Compound & Space group & Functional & Result \\
\hline
SrCdZnO3 & P21/m & r²SCAN & conduction-band density-of-states effective mass 0.29 m_e; N$_C$ (300 K) 3.9e+18 cm⁻³; energy difference between the first and second conduction bands 2.62 eV; effective mass of holes 1.6 m_e; hole DOS mass m$_{dh}$ 4.1 m_e; effective density of states in the valence band at 300 K 2.1e+20 cm⁻³ \\
MnSnF$_4$ & C2/c & r2SCAN+U & conduction-band density-of-states effective mass 0.53 m_e; N$_C$ (300 K) 9.6e+18 cm⁻³; energy offset of the next same-spin conduction band 1.35 eV; effective mass of holes 6.3 m_e; hole DOS mass m$_{dh}$ 6.7 m_e; effective density of states in the valence band at 300 K 4.4e+20 cm⁻³ \\
CrTiSbO$_6$ & P4$_2$nm & r2SCAN+U & conduction-band density-of-states effective mass 3.5 m_e; N$_C$ (300 K) 1.6e+20 cm⁻³; energy offset of the next same-spin conduction band 0.07 eV; effective mass of holes 11 m_e; hole DOS mass m$_{dh}$ 15 m_e; effective density of states in the valence band at 300 K 1.5e+21 cm⁻³ \\
ordered CsBr$_{0.8}$Cl$_{0.2}$ & I4/mmm & r2SCAN+rVV10 & conduction-band density-of-states effective mass 0.39 m_e; N$_C$ (300 K) 6.1e+18 cm⁻³; energy difference between the first and second conduction bands 0.34 eV; effective mass of holes 2.6 m_e; hole DOS mass m$_{dh}$ 12 m_e; effective density of states in the valence band at 300 K 1.1e+21 cm⁻³ \\
Rh$_3$TeBr$_7$ & P3m1 & r2SCAN+rVV10 & conduction-band density-of-states effective mass 4.6 m_e; N$_C$ (300 K) 2.4e+20 cm⁻³; energy difference between the first and second conduction bands 0.01 eV; effective mass of holes 5.4 m_e; hole DOS mass m$_{dh}$ 14 m_e; effective density of states in the valence band at 300 K 1.4e+21 cm⁻³ \\
BaBr2·2H2O & C2/c & r²SCAN & conduction-band density-of-states effective mass 0.35 m_e; N$_C$ (300 K) 5.3e+18 cm⁻³; energy difference between the first and second conduction bands 1.18 eV; effective mass of holes 2.9 m_e; hole DOS mass m$_{dh}$ 4.1 m_e; effective density of states in the valence band at 300 K 2.1e+20 cm⁻³ \\
Ce$_2$SiS$_5$ & P2$_1$/c & r²SCAN & conduction-band density-of-states effective mass 17 m_e; N$_C$ (300 K) 1.7e+21 cm⁻³; energy offset of the next same-spin conduction band 0.00 eV; exchange splitting between the conduction band minima of the two spin channels 0.02 eV; hole DOS mass m$_{dh}$ 20 m_e; effective density of states in the valence band at 300 K 2.2e+21 cm⁻³ \\
In2AlAs3 & I-4m2 & r2SCAN+rVV10 & conduction-band density-of-states effective mass 0.064 m_e; N$_C$ (300 K) 4e+17 cm⁻³; energy difference between the first and second conduction bands 1.10 eV; effective mass of holes 0.39 m_e; hole DOS mass m$_{dh}$ 0.89 m_e; effective density of states in the valence band at 300 K 2.1e+19 cm⁻³ \\
SrAgTeF & P4/nmm & r²SCAN & conduction-band density-of-states effective mass 0.27 m_e; N$_C$ (300 K) 3.5e+18 cm⁻³; energy difference between the first and second conduction bands 1.18 eV; effective mass of holes 0.69 m_e; hole DOS mass m$_{dh}$ 3.7 m_e; effective density of states in the valence band at 300 K 1.8e+20 cm⁻³ \\
CaBi$_2$O$_6$ & P$\bar{3}$1m & r²SCAN & conduction-band density-of-states effective mass 0.38 m_e; N$_C$ (300 K) 6e+18 cm⁻³; energy difference between the first and second conduction bands 2.21 eV; effective mass of holes 5.0 m_e; hole DOS mass m$_{dh}$ 9.3 m_e; effective density of states in the valence band at 300 K 7.1e+20 cm⁻³ \\
BaUON$_2$ & P4/mmm & r²SCAN & conduction-band density-of-states effective mass 15 m_e; N$_C$ (300 K) 1.5e+21 cm⁻³; energy difference between the first and second conduction bands 0.15 eV; effective mass of holes 0.37 m_e; hole DOS mass m$_{dh}$ 0.96 m_e; effective density of states in the valence band at 300 K 2.3e+19 cm⁻³ \\
CsTl$_2$YF$_6$ & R$\bar{3}$ & r²SCAN & conduction-band density-of-states effective mass 1.3 m_e; N$_C$ (300 K) 3.9e+19 cm⁻³; energy difference between the first and second conduction bands 0.84 eV; effective mass of holes 5.5 m_e; hole DOS mass m$_{dh}$ 6.6 m_e; effective density of states in the valence band at 300 K 4.3e+20 cm⁻³ \\
triclinic H3BO3 & P-1 & r2SCAN+rVV10 & conduction-band density-of-states effective mass 0.57 m_e; N$_C$ (300 K) 1.1e+19 cm⁻³; energy difference between the first and second conduction bands 2.21 eV; effective mass of holes 9.8 m_e; hole DOS mass m$_{dh}$ 17 m_e; effective density of states in the valence band at 300 K 1.7e+21 cm⁻³ \\
C$_{17}$H$_{12}$N$_2$O$_3$ & Cc & r2SCAN+rVV10 & conduction-band density-of-states effective mass 1.7 m_e; N$_C$ (300 K) 5.5e+19 cm⁻³; energy difference between the first and second conduction bands 0.24 eV; effective mass of holes 16 m_e; hole DOS mass m$_{dh}$ 12 m_e; effective density of states in the valence band at 300 K 1.1e+21 cm⁻³ \\
CoCrO$_4$·H$_2$O & C2/c & r2SCAN+U & conduction-band density-of-states effective mass 3.6 m_e; N$_C$ (300 K) 1.7e+20 cm⁻³; energy offset of the next same-spin conduction band 0.15 eV; effective mass of holes 3.6 m_e; hole DOS mass m$_{dh}$ 4.8 m_e; effective density of states in the valence band at 300 K 2.6e+20 cm⁻³ \\
Ca$_2$PaN$_3$ & Immm & r²SCAN & conduction-band density-of-states effective mass 1.5 m_e; N$_C$ (300 K) 4.7e+19 cm⁻³; energy difference between the first and second conduction bands 0.49 eV; effective mass of holes 0.76 m_e; hole DOS mass m$_{dh}$ 4.6 m_e; effective density of states in the valence band at 300 K 2.5e+20 cm⁻³ \\
KPd$_2$Se$_3$ & R$\bar{3}$m & r2SCAN+rVV10 & conduction-band density-of-states effective mass 0.67 m_e; N$_C$ (300 K) 1.4e+19 cm⁻³; energy difference between the first and second conduction bands 0.32 eV; effective mass of holes 1.8 m_e; hole DOS mass m$_{dh}$ 6.9 m_e; effective density of states in the valence band at 300 K 4.6e+20 cm⁻³ \\
TlCu$_2$SnCl$_8$ & P$\bar{1}$ & r2SCAN+rVV10 & conduction-band density-of-states effective mass 13 m_e; N$_C$ (300 K) 1.2e+21 cm⁻³; energy offset of the next same-spin conduction band 1.49 eV; effective mass of holes 5.9 m_e; hole DOS mass m$_{dh}$ 5.3 m_e; effective density of states in the valence band at 300 K 3e+20 cm⁻³ \\
NaCeBrCl$_4$ & C2/m & r2SCAN+rVV10 & conduction-band density-of-states effective mass 41 m_e; N$_C$ (300 K) 6.6e+21 cm⁻³; energy difference between the first and second conduction bands 0.01 eV; effective mass of holes 3.3 m_e; hole DOS mass m$_{dh}$ 3.7 m_e; effective density of states in the valence band at 300 K 1.8e+20 cm⁻³ \\
NaTlBaCl6 & No. 149 & r2SCAN+rVV10 & conduction-band density-of-states effective mass 0.94 m_e; N$_C$ (300 K) 2.3e+19 cm⁻³; energy difference between the first and second conduction bands 3.85 eV; effective mass of holes 11 m_e; hole DOS mass m$_{dh}$ 19 m_e; effective density of states in the valence band at 300 K 2e+21 cm⁻³ \\
Cu$_2$In$_2$SiS$_6$ & Cc & r²SCAN & conduction-band density-of-states effective mass 0.23 m_e; N$_C$ (300 K) 2.7e+18 cm⁻³; energy difference between the first and second conduction bands 0.75 eV; effective mass of holes 2.0 m_e; hole DOS mass m$_{dh}$ 2.1 m_e; effective density of states in the valence band at 300 K 7.6e+19 cm⁻³ \\
YMoN$_3$ & Ama2 & r²SCAN & conduction-band density-of-states effective mass 1.6 m_e; N$_C$ (300 K) 4.9e+19 cm⁻³; energy difference between the first and second conduction bands 0.93 eV; effective mass of holes 1.0 m_e; hole DOS mass m$_{dh}$ 3.2 m_e; effective density of states in the valence band at 300 K 1.4e+20 cm⁻³ \\
Rb$_2$OsF$_6$ & P$\bar{3}$m1 & r²SCAN & conduction-band density-of-states effective mass 32 m_e; N$_C$ (300 K) 4.6e+21 cm⁻³; energy offset of the next same-spin conduction band 0.03 eV; effective mass of holes 17 m_e; hole DOS mass m$_{dh}$ 19 m_e; effective density of states in the valence band at 300 K 2.1e+21 cm⁻³ \\
Y$_2$MnScS$_6$ & P2$_1$/c & r²SCAN & conduction-band density-of-states effective mass 4.0 m_e; N$_C$ (300 K) 2e+20 cm⁻³; energy offset of the next same-spin conduction band 0.00 eV; effective mass of holes 4.3 m_e; hole DOS mass m$_{dh}$ 6.1 m_e; effective density of states in the valence band at 300 K 3.8e+20 cm⁻³ \\